With MS-PBEl, we obtain for BaHfBi2 in R-3m (-1% biaxial strain in the (0001) plane) a density of states within about 0.2 eV of the Fermi level of 0.242 states/eV per atom, a mean Fermi velocity of 6.101 10⁵ m/s, an energy relative to the unstrained cell of 1.535 meV/atom and a mean in-plane stress, positive in tension of -0.627 GPa.
With r2SCAN+SOC, we obtain for tetragonal Pd₄Se in P4̄2₁c (biaxially strained by -3% in the (001) plane) a density of states within about 0.2 eV of the Fermi level of 0.458 states/eV per atom, an energy relative to the unstrained cell of 11.24 meV/atom and a mean in-plane stress, positive in tension of -3.467 GPa.
Calculations on rhombohedral SrNiBr₆ in R3̄m with DFT-PBEsol yield a density of states within about 0.2 eV of the Fermi level of 0.286 states/eV per atom, a shear modulus (Hill average) of 9.27 GPa, a Young's modulus (Hill average) of 23.46 GPa, an elastic constant C11 of 18.17 GPa, an elastic constant C12 of 7.93 GPa and an elastic constant C13 of 19.83 GPa.
Calculations on trigonal Ge₃SSeTe₄ in P3m1 (lattice parameters set to Hf₃SSeTe₄ values) with r2SCAN+rVV10 (remark: doubtful: this method may have relaxed the cell to another structure than the given one) yield a density of states within about 0.2 eV of the Fermi level of 0.727 states/eV per atom.
With DFT-r2SCAN, we obtain for Sc3Cu2Zn in P4/mmm a density of states within about 0.2 eV of the Fermi level of 0.625 states/eV per atom.
With DFT-r2SCAN, we obtain for orthorhombic Be₄ZrTi in Immm (biaxially strained by -0.5% in the (001) plane) a density of states within about 0.2 eV of the Fermi level of 0.494 states/eV per atom, an energy relative to the unstrained cell of 0.546 meV/atom and a mean in-plane stress, positive in tension of -1.472 GPa.
With DFT-HSE06, we obtain for rhombohedral Lu₂PtAl₃ in R3̄m a density of states within about 0.2 eV of the Fermi level of 0.483 states/eV per atom.
With DFT-r2SCAN, we obtain for tetragonal V₈Pd in I4/mmm (at 1.5 gigapascals) a density of states within about 0.2 eV of the Fermi level of 0.997 states/eV per atom.
With DFT-HSE06, we obtain for tetragonal LaTi₂Ga₂ in I4/mmm (lattice parameters set to LaSc₂Ga₂ values) a density of states within about 0.2 eV of the Fermi level of 0.697 states/eV per atom, a spin polarisation near the Fermi level of 8.02 % and a largest spin moment on one atom of 1.189 μB.
With WC, we obtain for orthorhombic Au₃Cu₅ in Cmmm (at 9 gigapascals) a density of states within about 0.2 eV of the Fermi level of 0.282 states/eV per atom.
With DFT (LDA), we obtain for tetragonal La₂AsTe in P4/mmm a density of states within about 0.2 eV of the Fermi level of 0.348 states/eV per atom and a mean Fermi velocity of 7.634 10⁵ m/s.
Calculations on BaAuP in P63/mmc with DFT-PBEsol yield a density of states within about 0.2 eV of the Fermi level of 0.153 states/eV per atom, a resistivity times mean free path, ρλ (mean over directions) of 85.09 10⁻¹⁶ Ω m², a resistivity times mean free path, ρλ (in the basal plane) of 70.08 10⁻¹⁶ Ω m² and a resistivity times mean free path, ρλ (along c) of 148.9 10⁻¹⁶ Ω m².
Calculations on orthorhombic Hf₂PtSi₂ in Immm with WC yield a density of states within about 0.2 eV of the Fermi level of 0.498 states/eV per atom.
With DFT-r2SCAN, we obtain for tetragonal ZrTiZn in P4/nmm a density of states within about 0.2 eV of the Fermi level of 1.024 states/eV per atom, a Drude plasma energy (mean over directions) of 3.699 eV, a Drude plasma energy (in the basal plane) of 4.119 eV, a Drude plasma energy (along c) of 2.667 eV, a resistivity times mean free path, ρλ (mean over directions) of 11.33 10⁻¹⁶ Ω m² and a resistivity times mean free path, ρλ (in the basal plane) of 9.212 10⁻¹⁶ Ω m².
With SCAN, we obtain for trigonal La₃As₂Bi in P3̄m1 a density of states within about 0.2 eV of the Fermi level of 0.139 states/eV per atom.
Calculations on tetragonal V₂Pd in P4/nmm with vdW-DF-cx yield a density of states within about 0.2 eV of the Fermi level of 0.884 states/eV per atom.